a peroxide defect formed by hole self-trapping (charge state +2) in amorphous In-Ga-Zn-O (In:Ga:Zn = 2:1:1) (on atoms at most a few Å from an O site at the VB maximum, starting bond distances to Ga/Zn/In = 1.94/1.95/2.06 Å) was studied in hybrid DFT (HSE06) (remark: a learned potential made the glass; not checked against measurements, and a related check on crystals missed; a single hole may be bound too weakly; one site in one model), where its correlation energy U including structural relaxation equals -0.85 eV. Within hybrid DFT (HSE06), interstitial oxygen in amorphous indium gallium zinc oxide (In:Ga:Zn = 2:3:1) (peroxide site, bond lengths at q = 0: O(1)–In 2.13 Å, O(1)–In 2.19 Å, O(2)–Ga 2.00 Å, O(2)–Zn 2.01 Å) (remark: a learned potential made the glass; not checked against measurements, and a related check on crystals missed; a single hole may be bound too weakly; one site in one model) is found to have a correlation energy U including structural relaxation of -1.54 eV. a peroxide defect formed by hole self-trapping (charge state +2) in amorphous In-Ga-Zn-O (In:Ga:Zn = 4:1:1) (on atoms at most a few Å from an O site at the VB maximum, starting bond distances to Zn/Zn/In = 1.92/1.92/2.04 Å) was studied in HSE06 (relaxed in HSE06) (remark: a learned potential made the glass; not checked against measurements, and a related check on crystals missed; one site in one model; includes a lasting rearrangement of the glass), where its correlation energy U including structural relaxation equals -0.61 eV. Within hybrid DFT (HSE06), missing N atom near the interface of a Si<sub>2</sub>N<sub>2</sub>O film on Si(001) (0.4 Å into the Si from interface 2, at a site bonded to 3 Si) (remark: one site in one model; the carrier is trapped on other atoms nearby; this method missed its lab check) is found to have an effective correlation energy U_eff at charge state +2 of 0.21 eV and an effective correlation energy U_eff at charge state +1 of 1.79 eV. interstitial oxygen in amorphous indium gallium zinc oxide (In:Ga:Zn = 2:1:3) (at a site where it rests at charge 0 as a peroxide ion, with O bonded to In at 2.15 Å, In at 2.27 Å, and O bonded to Zn at 1.93 Å, Zn at 2.07 Å) was studied in DD-PBE0 (remark: a learned potential made the glass; not checked against measurements, and a related check on crystals missed; a single hole may be bound too weakly; one site in one model), where its correlation energy U including structural relaxation equals -0.86 eV. an O vacancy near the interface of amorphous HfO2 on amorphous Al2O3 (0.5 Å into the amorphous Al2O3 from interface 2, at a site bonded to 2 Al + 1 Hf) was studied in DFT (r2SCAN) (remark: one site in one model; the same calculation in HSE06 missed its lab check), where its effective correlation energy U_eff at charge state 0 equals 2.03 eV and its effective correlation energy U_eff at charge state -1 equals -0.10 eV. N on O's site in amorphous In-Ga oxide (In:Ga = 1:1) (at an O site originally bonded to Ga at 1.89 Å, Ga at 1.92 Å, In at 2.16 Å, Ga at 2.20 Å) was studied in HSE06 (relaxed in HSE06) (remark: a learned potential made the glass; not checked against measurements, and a related check on crystals missed; one site in one model; includes a lasting rearrangement of the glass), where its correlation energy U including structural relaxation equals -0.36 eV. interstitial H near the interface of pseudomorphic Si0.5Ge0.5 on Si(001) (1.4 Å into the Si from interface 1, bonded to 2 Si at charge +1, bonded to 1 Si at charge -1) was studied in TASK (remark: one site in one model; the same calculation in HSE06 missed its lab check), where its effective correlation energy U_eff at charge state 0 equals -0.39 eV. interstitial oxygen in amorphous indium gallium zinc oxide (In:Ga:Zn = 1:4:1) (at a site where it rests at charge 0 as a peroxide ion, with O bonded to Ga at 2.06 Å, In at 2.26 Å, Zn at 2.29 Å, and O bonded to Ga at 1.97 Å, In at 2.17 Å) was studied in HISS (remark: a learned potential made the glass; not checked against measurements, and a related check on crystals missed; a single hole may be bound too weakly; one site in one model), where its correlation energy U including structural relaxation equals -1.62 eV. interstitial oxygen near the interface between amorphous Al<sub>2</sub>O<sub>3</sub> and the underlying amorphous InGaZnO<sub>4</sub> (host a-InGaZnO<sub>4</sub>, depth from interface 1: 1.5 Å, bonded neighbors: 1 O at q = +2, 1 Al and 1 Ga at q = -2) was studied in TASK (remark: one site in one model; includes a wider rearrangement of the stack; not converged with the cell's size; its depth differs with its charge; the same calculation in HSE06 missed its lab check), where its effective correlation energy U_eff at charge state 0 equals 0.44 eV. a-Hf<sub>0.5</sub>Zr<sub>0.5</sub>O<sub>2</sub>/a-SiO<sub>2</sub> interface with a nearby oxygen vacancy (mixed Hf/Zr coordination (2 Hf, 1 Zr), 2.7 Å inside a-Hf<sub>0.5</sub>Zr<sub>0.5</sub>O<sub>2</sub> from interface 1) was studied in HISS (remark: one site in one model; includes a wider rearrangement of the stack; not converged with the cell's size; a lower structure may be missing; the same calculation in HSE06 missed its lab check), where its effective correlation energy U_eff at charge state +1 equals -0.39 eV. Within DFT (r2SCAN), V_O near an interface of Hf<sub>0.5</sub>Zr<sub>0.5</sub>O<sub>2</sub>/SiO<sub>2</sub>/Si(001) (in amorphous SiO<sub>2</sub>, 2.2 Å from interface 1 with the upper Si(001) face, site coordinated by 2 Si) (remark: one site in one model; not converged with the cell's size; the same calculation in HSE06 missed its lab check) is found to have an effective correlation energy U_eff at charge state +1 of 0.21 eV.